When the aqueous equilibrium [NbO(OH)4(H2O)]⁻ + C2H2O4 ⇌ [NbO(C2O4)(OH)2(H2O)]⁻ + 2 H2O (ligand, in any protonation state: oxalate) is calculated with r2SCAN-D4/SMD//B3LYP-D4 with 12 explicit outer waters (remark: not checked against measurements, and ωB97M-V/SMD's mean absolute error on binding constants is 1.8 log units), the log K at 25 °C is 12.7.
We ran ωB97M-V/C-PCM//B3LYP-D4 with no outer waters on the reaction [Ge(C2H3O2)(OH)3(H2O)] + C2H4O2 ⇌ [Ge(C2H3O2)(C2H4O2)(OH)3] + H2O in aqueous solution (ligand, in any protonation state: acetate) (remark: not checked against measurements, and ωB97M-V/SMD's mean absolute error on binding constants is 8.1 log units) and found that its log K at 25 °C is 1.0.
When the solution equilibrium [Ge(OH)6]^2- + C4H6O6 <=> [Ge(C4H3O6)(OH)3]^2- + 3 H2O with water as the solvent (ligand, in any protonation state: L-tartrate) is calculated with r2SCAN-D4/SMD//B3LYP-D4 with 12 explicit outer waters (remark: not checked against measurements, and ωB97M-V/SMD's mean absolute error on binding constants is 1.8 log units), the log K at 25 °C is 14.9.
We ran ωB97M-V/SMD//B3LYP-D4 with no outer waters on the aqueous equilibrium [MoOF4(H2O)] + HF ⇌ [MoOF4(HF)] + H2O (remark: not checked against measurements, and ωB97M-V/SMD's mean absolute error on binding constants is 8.1 log units) and found that its log K at 25 °C is -6.5 and its ΔG° of reaction at 25 °C is 37.1 kJ mol⁻¹.
When the reaction of [Si(C2H3O2)(OH)4]⁻ with C2H4O2 in water to give [Si(C2H3O2)2(OH)3]⁻ and H2O (ligand, in any protonation state: acetate) is calculated with PBE0-D3(BJ)/SMD//B3LYP-D4 with 12 explicit outer waters (remark: not checked against measurements, and ωB97M-V/SMD's mean absolute error on binding constants is 1.8 log units), the log K at 25 °C is 1.5.
When the aqueous conversion of [VO2(H2O)4]⁺ and C2H4O2 into [VO2(C2H4O2)(H2O)3]⁺ and H2O (ligand, in any protonation state: acetate) is calculated with LC-ωPBE-D3(BJ)/SMD//B3LYP-D4 with no outer waters (remark: not checked against measurements, and ωB97M-V/SMD's mean absolute error on binding constants is 8.1 log units), the log K at 25 °C is -0.3.
When the aqueous-phase association [MoO(OH)3(H2O)] + HF ⇌ [MoOF(OH)2(H2O)2] is calculated with r2SCAN-D4/SMD//B3LYP-D4 with 12 explicit outer waters (remark: not checked against measurements, and ωB97M-V/SMD's mean absolute error on binding constants is 1.8 log units), the log K at 25 °C is 3.9.
When the reaction of [TeO(OH)5]⁻ with H3PO4 in water to give [Te(HPO4)(OH)5]⁻ and H2O (ligand, in any protonation state: phosphate) is calculated with ωB97M-V/C-PCM//B3LYP-D4 with no outer waters (remark: not checked against measurements, and ωB97M-V/SMD's mean absolute error on binding constants is 8.1 log units), the log K at 25 °C is 8.8.
We ran DLPNO-CCSD(T)/CBS//B3LYP-D4 plus ωB97M-V/SMD solvation with no outer waters on the reaction [MoO2(OH)2(H2O)] + C2H5NO2 ⇌ [MoO2(C2H4NO2)(OH)(H2O)] + H2O in aqueous solution (ligand, in any protonation state: acetohydroxamate) (remark: not checked against measurements, and ωB97M-V/SMD's mean absolute error on binding constants is 8.1 log units) and found that its log K at 25 °C is 8.5.
When the aqueous equilibrium [RuO(H2O)5]²⁺ + H2O2 ⇌ [Ru(HO2)(OH)(H2O)4]²⁺ + H2O (ligand, in any protonation state: peroxide) is calculated with ωB97M-V/SMD//B3LYP-D4 with 12 explicit outer waters (remark: not checked against measurements, and ωB97M-V/SMD's mean absolute error on binding constants is 1.8 log units), the log K at 25 °C is 3.3 and the ΔG° of reaction at 25 °C is -18.7 kJ mol⁻¹.
We ran ωB97M-V/SMD//B3LYP-D4 with no outer waters on the aqueous equilibrium [NbO(O2)(OH)2(H2O)2]⁻ + H2O2 ⇌ [NbO(O2)2(H2O)2]⁻ + 2 H2O (ligand, in any protonation state: peroxide) (remark: not checked against measurements, and ωB97M-V/SMD's mean absolute error on binding constants is 8.1 log units) and found that its log K at 25 °C is 4.8 and its ΔG° of reaction at 25 °C is -27.4 kJ mol⁻¹.
When the aqueous-phase complexation reaction Ta(C2H3O2)(OH)4(H2O) + C2H4O2 ⇌ Ta(C2H3O2)2(OH)3 + 2 H2O (ligand, in any protonation state: acetate) is calculated with PBE0-D3(BJ)/SMD//B3LYP-D4 with no outer waters (remark: not checked against measurements, and ωB97M-V/SMD's mean absolute error on binding constants is 8.1 log units), the log K at 25 °C is -0.3.